Computed values

PbP₇(011) surface (space group No. 14), top layer P, then Pb by r2SCAN => γ_surf 0.29 J m-2
C16H26Cu2N4O12 (space group P-1), (010) surface, ending in H (out of H2O) over half a plane of H, C, HO (out of H2O) and H by r²SCAN+rVV10 => γ_surf 0.18 J m-2